Simulation summary

Within r2SCAN, Cu3Ni3Sn2 (Pm) (-2.4% biaxial strain in the (010) plane) is found to have a unit-cell parameter a of 4.570 angstrom, a lattice parameter b of 4.374 angstrom, a lattice parameter c of 5.141 angstrom, a volumetric mass density of 9.762 g/cm^3, a mean nearest-neighbour distance of 2.546 angstrom and a min. Cu–1NN distance of 2.532 angstrom.
Within r2SCAN, hexagonal Mo4SiC2P (P-6m2, #187) (remark: doubtful: two programs disagree under PBEsol) is found to have a 589 nm extinction coefficient of 3.856.
Within WC, Y3Pt4As4 (Immm) is found to have a density of states within about 0.4 eV of the Fermi energy of 0.383 states/eV per atom.
Within EAM (force field), rhombohedral Ni3Cu4 (R3m, #160) is found to have a cell volume per atom of 11.4 Å^3/atom.
Within PBEsol+DMFT, orthorhombic V2CrRh5 (Amm2, #38) (Amm2 order with 100% unlike pairs) (remark: not the ground state) is found to have a highest long-lived on-site d-electron moment in the paramagnetic (PM) phase of 2.316 Bohr magnetons and a maximum instantaneous local moment of a d shell of 2.943 Bohr magnetons.
RhZn2Ga (P21/m) (+0.5% biaxial strain in the (001) plane) was studied in PET-MAD-S 1.6 (machine-learned potential), where its E_strain equals 0.495 meV per atom and its average in-plane normal stress (+ tensile, − compressive) equals 1.128 GPa.
Within LDA, rhombohedral CoPd5 (R32, #155) (-2% biaxial strain in the (0001) plane) is found to have a calculated band gap E_g of 0.00 eV.
Within PBEsol, orthorhombic CsMg3ZnPAs2 (Pmm2, #25) (-1.5% biaxial strain in the (010) plane, other dimensions held) is found to have a direction-averaged hole mass m_h (harmonic mean) of 0.368 mₑ, an optical transition energy (median) of 3.837 eV, an E_strain of 3.090 meV per atom and an average in-plane normal stress (+ tensile, − compressive) of -1.323 GPa.